First-principles data

With r2SCAN+rVV10 with HSE06 band edges, we obtain for a film of tetragonal AlInAs2 (100) [zincblende (110)] on tetragonal CuGaSe2 (101) a valence band offset ΔEv (positive if lower in CuGaSe2) of -0.02 eV and a conduction band offset ΔEc (positive if lower in CuGaSe2) of 0.01 eV. With r2SCAN+rVV10, we obtain for orthorhombic CrB4 (101) on top of cubic Ge (100) a shortest distance across the interface of 2.32 Å and an interface dipole (ID) of 0.51 eV.